First-principles data

Task: estimate the RPBE result for cubic AlCo (No. 221) (tensile axis ∥ [211], all other σij = 0) (remark: the same calculation in r2SCAN missed its lab check).
Answer: ideal strength in tension (first peak of the true stress vs. strain curve) 20.8 GPa

Q: What does RPBE give for an ordered alloy formed by replacing 1 out of every 16 Mo atoms with Be in Mo (No. 229) (Mo₁₅Be (Pm-3m), neutral cell, [100] uniaxial tension with lateral and shear stresses relaxed) (remark: not checked against measurements; earlier instabilities weren't tested)?
A: The ideal strength in tension (first peak of the true stress vs. strain curve) is 23.1 GPa, the nominal tensile strain at the stress maximum is 12.5 % and the Δσ_ideal/σ_ideal(pure host) is -15.6 %.

Task: estimate the RPBE result for the fcc aluminum Σ9 (221)[11̄0] symmetric tilt grain boundary (mode I loading normal to the GB, 0 K, lateral lattice clamped, bicrystal with 80 sites, narrowest span 5.6 Å, interboundary distance 14 Å, 450 eV cutoff) (remark: not checked against measurements; a rearranged structure's, as its atoms slid first; usually a few % past an instability).
Answer: ideal tensile strength (maximum normal stress) 7.9 GPa

Task: estimate the RPBE result for BeO (P63mc) (wurtzite structure, in tension along [2-1-10], other stresses relaxed) (remark: the same calculation in r2SCAN missed its lab check; in r2SCAN an instability sets in before the peak).
Answer: ideal strength in tension (first peak of the true stress vs. strain curve) 40.0 GPa

Task: estimate the RPBE result for an ordered alloy with Ga on 1 of 8 In sites in InP (F-43m) (neutral In7GaP8 cell of symmetry F-43m, in tension along [111], other stresses relaxed) (remark: not checked against measurements; earlier instabilities weren't tested).
Answer: ideal strength in tension (first peak of the true stress vs. strain curve) 8.88 GPa, nominal tensile strain at the stress maximum 12.5 % and Δσ_ideal/σ_ideal(pure host) -4.5 %

Q: What does r2SCAN give for cubic NbC (No. 225) (tensile axis ∥ [110], all other σij = 0) (remark: this method missed its lab check; in r2SCAN an instability sets in before the peak)?
A: The ideal strength in tension (first peak of the true stress vs. strain curve) is 59.7 GPa and the normalised ideal strength σid/E is 0.122.

Task: estimate the RPBE result for hexagonal VSi₂ (No. 180) (C40 crystal, stretched in the [21̄1̄0] direction, cell otherwise free to relax) (remark: the same calculation in r2SCAN missed its lab check).
Answer: ideal strength in tension (first peak of the true stress vs. strain curve) 27.5 GPa

Q: What does PBEsol give for an ordered alloy with Ta on 1 of 8 Ti sites in TiN (Fm-3m) (neutral Ti7TaN8 cell of symmetry Fm-3m, in tension along [100], other stresses relaxed) (remark: not checked against measurements; earlier instabilities weren't tested; the pure host has one before its peak)?
A: The ideal strength in tension (first peak of the true stress vs. strain curve) is 35.2 GPa and the nominal tensile strain at the stress maximum is 12.5 %.

Task: estimate the RPBE result for an ordered alloy formed by replacing 1 out of every 16 Cu atoms with Rh in Cu (No. 225) (neutral Im-3m Cu₁₅Rh cell, [110] uniaxial tensile loading, all other stresses relaxed to zero) (remark: not checked against measurements; earlier instabilities weren't tested).
Answer: ideal strength in tension (first peak of the true stress vs. strain curve) 4.71 GPa, nominal tensile strain at the stress maximum 7.5 % and Δσ_ideal/σ_ideal(pure host) 6.3 %

Task: estimate the PBEsol result for tetragonal Mo₅Si₃ (No. 140) (W₅Si₃ structure, under uniaxial tensile stress along [110]) (remark: the same calculation in r2SCAN missed its lab check; in r2SCAN an instability sets in before the peak).
Answer: ideal strength in tension (first peak of the true stress vs. strain curve) 29.0 GPa

Task: estimate the r2SCAN result for cubic ZrN (No. 225) (relaxed [111] tensile loading at a fixed hydrostatic pressure of 4 GPa, with the pressurized crystal as the stress and strain reference) (remark: not checked against measurements; in r2SCAN an instability sets in before the peak).
Answer: ideal strength in tension (first peak of the true stress vs. strain curve) 99.8 GPa and nominal tensile strain at the stress maximum 42.5 %

Q: What does r2SCAN give for Bi_Au at the Σ7 (321)[1̄11] STGB in fcc Au (coverage of 1 Bi per 0.32 nm² of grain boundary, strained in tension perpendicular to the boundary at 0 K without Poisson contraction, 44-site bicrystal supercell with a smallest lateral dimension of 5.1 Å and boundaries separated by 12 Å) (remark: not checked against measurements; a rearranged structure's, as its atoms slid first; usually a few % past an instability)?
A: The ideal tensile strength (maximum normal stress) is 6.9 GPa.